amorphous phase of Co65Ta35, liquid-quenched, initial magnetic moments all aligned by PBEsol (remark: from only two cells; a learned potential made the glass) → representative Ta-to-nearest-Ta distance 2.90 Å, typical separation between each Ta atom and its closest Co atom 2.41 Å, representative Co-to-nearest-Co distance 2.34 Å